compound, space group, system, theory, result
AgAu3, Pm-3m, in the unit cell of CuAu3, DFT-PBEsol, bulk modulus 239 GPa
AlN4Sc2Y, P2/m, -, DFT (r2SCAN), computed band gap 0.69 eV